Simulation summary

Crystal, Symmetry, System, Theory, Cell length a [Å], Unit-cell parameter c [Å], Mass per unit volume [g/cm3], Average nearest-neighbor distance ⟨dNN⟩ [Å], Minimum first-shell distance around Cu [Å], Maximum first-shell Cu–neighbour separation r_max [Å]
Ag2Cu2Al3, I4mm, -0.5% biaxial strain in the (001) plane, r2SCAN meta-GGA, 3.160, 20.33, 6.933, 2.588, 2.503, 2.811